First-principles data

## Sn4As3 [R-3m]
r2SCAN+rVV10, with independent particles results
film extinction coefficient at 248 nm: 2.04
film n at 248 nm: 0.98

## Heusler Rh2MnGe [Fm-3m]
Meep, on r2SCAN results
contrast for dense lines and spaces on the mask: 96.5 %
mask-induced best-focus difference between two pitches: 6.5 nm

## orthorhombic nickel germanide [Pnma]
r2SCAN+rVV10 results
net magnetization: 0.0 μ_B/atom

## Heusler FeCo2Si
r2SCAN+DMFT at 600 K with a fixed double counting, paramagnetic, from the conductivity under 0.5 eV results
DMFT plasma frequency from the optical conductivity below 0.5 eV: 3.60 eV

## InZnAgTe3 [C222]
hybrid DFT (HSE06) results
calculated band-gap energy: 1.0 eV

## Fe3Li5Sb2O10 [P1]
HSE06, on the structure from r2SCAN+U, of the electrons alone, at long wavelengths results
birefringence magnitude: 0.112
refractive index: 1.969

## Mg2CrNb2O8 [C2/c]
r2SCANh results
volume per atom: 11 Å³ per atom

## Cd2OTe [I-42d]
DFT (r2SCAN) results
phonon mean free path at which the normalized cumulative κ_L reaches 0.5 (BTE with r2SCAN, T = 300 K): 45.4 nm
Γ_4ph/Γ_total of heat-carrying phonons at room temperature (r2SCAN, BTE): 16.0 %

## Mo2N (dimolybdenum nitride) [I41/amd]
DFT (r2SCAN) results
spectral width of the hyperbolic region: 0.00 eV
C*_ab: 2
color coordinate L*: 80.1
a* (redness/greenness): -2
colour coordinate b*: -1
smallest principal plasma frequency ħω_p: 5.01 eV

## monocalcium aluminate-II
r2SCANh results
calculated smallest direct gap: 6.19 eV
density: 3.02 g cm⁻³
ΔE vs. competing phases: 13 meV atom⁻¹
observed: density = 2.98 g/cm³

## K2CdC2O6 [R-3m]
r2SCAN, of the electrons alone, at long wavelengths results
birefringence magnitude: 0.179
refractive index: 1.629

## V8N [P42/mnm], (001) surface
DFT (r2SCAN) results
WF: 3.7 eV

## Zr2ZnN [Cmcm]
r2SCAN, for the best-conducting or the mean polarisation results
remark: above a zero of ε1 at 1.52 eV that is too damped to count
lowest plasmon energy for the most conductive or the average polarisation: 15.36 eV

## InSCl [Pmmn]
r2SCAN+rVV10 results
bulk modulus: 31 GPa

## Nd2(CN2)3 (neodymium carbodiimide) [C2/m]
r2SCAN+rVV10 results
shear modulus: 36 GPa
elastic modulus: 98 GPa

## AgCu2AsTe4 [I-4], temperature: 300
DFT (r2SCAN) results
Γ_4ph/Γ_total of heat-carrying phonons at room temperature (r2SCAN, BTE): 16.0 %
phonon mean free path at which the normalized cumulative κ_L reaches 0.5 (BTE with r2SCAN, T = 300 K): 52.9 nm

## half-Heusler SnRhTa
r2SCAN+rVV10 results
density: 11.57 g cm⁻³
ΔE vs. competing phases: -96 meV atom⁻¹
cohesive energy E_c: 6.40 eV per atom

## Y3Te2S [P-3m1]
r2SCAN+rVV10 results
bulk modulus: 75 GPa

## Cu2BeSiTe4 [I-4], temperature: 300
r2SCAN+rVV10 results
lattice thermal conductivity along the most conductive direction at room temperature (BTE, r2SCAN): 12.79 W/(m K)
average lattice thermal conductivity κ_L at room temperature without isotope scattering (Boltzmann transport equation, r2SCAN): 13.04 W/(m K)
Γ_4ph/Γ_total of heat-carrying phonons at room temperature (r2SCAN, BTE): 13.0 %
phonon mean free path at which the normalized cumulative κ_L reaches 0.5 (BTE with r2SCAN, T = 300 K): 178.5 nm
lattice thermal conductivity along the a axis at room temperature from the Boltzmann transport equation with r2SCAN: 12.79 W/(m K)
κ_L along b at room temperature (r2SCAN, phonon BTE): 12.79 W/(m K)

## LaZnSbO [P4/nmm]
Meep, on r2SCAN+rVV10 with the gap of HSE06 results
wire-grid polarizer extinction ratio at 193 nm: 17.3 dB
wire grid polarizer transmission (193 nm): 28 %

## ZrScN2 [P4/mmm]
DFT (r2SCAN) results
ΔH_f: -2.1 eV per atom

## WZn3N4 [Pmn21]
r2SCAN+D4 results
density: 7.48 g cm⁻³
ΔE vs. competing phases: -180 meV atom⁻¹

## Pb2TiO(AsO4)2 [C2/c], gap: own
MPB, on r2SCAN results
min. wavelength for anomalous dispersion (negative β_2) in a waveguide: 850 nm

## Nb8Ru [Fmmm], (131) surface
r2SCAN+rVV10 results
surface energy per unit area: 2.9 J/m2

## Zn3MgO4 [Cm]
DFT (r2SCAN) results
static dielectric constant: 8

## TbGa3 [P63/mmc], (0001) surface
DFT (r2SCAN) results
WF: 3.9 eV

## Ir2MgSc3 [P-3m1]
DFT (r2SCAN) results
density: 8.47 g cm⁻³
ΔE vs. competing phases: -4 meV atom⁻¹
cohesive energy E_c: 5.50 eV per atom
D(E_F): 0.38 per eV per atom

## Ta2Pd3Se8 [Pbam], (010) surface
r2SCAN+rVV10 results
surface energy per unit area: 0.4 J/m2

## SnCs2Te4 [Pnma]
HSE06+D3 results
volume per atom: 39 Å³ per atom

## FeRb2F4 [I4/mmm]
hybrid DFT (HSE06) results
calculated band-gap energy: 3.5 eV

## In2Te [P-3m1]
Boltzmann equation in r2SCAN results
mean fractional phonon linewidth at room temperature from r²SCAN Boltzmann transport calculations: 7.42 %

## P2Te3 [R-3m], (10-14) surface
r2SCAN+D4 results
surface energy per unit area: 0.2 J/m2